Calculations on a (101) slab of Au3BiMg2 in P4/mmm, No. 123 (thickness t = 15.8 Å) with HSE06 yield a work function of 3.85 eV.

Calculations on In substituting for Al (site 1 of 3) in Ni4AuAl3 in P4/mmm (1 in 12) with r2SCAN yield a density of electronic states g(E) within roughly 0.4 eV on either side of the Fermi level of 0.475 states/eV per atom.

With r2SCAN, we obtain for the (101) surface of Mg4HfAg5 in P4/mmm (12.5 Å film) a density of electronic states g(E) within roughly 0.2 eV on either side of the Fermi level of 0.435 states/eV per atom.

With r2SCAN, we obtain for a (110) film of TaCuZn2 (about 8 Å thick) a density of electronic states g(E) within roughly 0.2 eV on either side of the Fermi level of 0.396 states/eV per atom.